{"formula": "amorphous In-Ga oxide (In:Ga = 2:1)", "case": "Ga atom (bonded to 4 O; 3.79 Å from the defect) at interstitial H (charge -1; as a hydroxyl; nearest metals Ga at 2.4 Å, In at 2.7 Å, In at 2.8 Å, In at 2.8 Å and In at 3.2 Å)", "xc": "DFT-r2SCAN", "remark": "such values missed their lab check; a learned potential made the glass; it may ionize in a larger cell; metals trap two of the electrons, and in HSE06 such forms are almost never as stable as charge +1", "⁷¹Ga QCC (C_Q) [MHz]": 18.0, "asymmetry ηQ of the quadrupole coupling tensor": 0.81}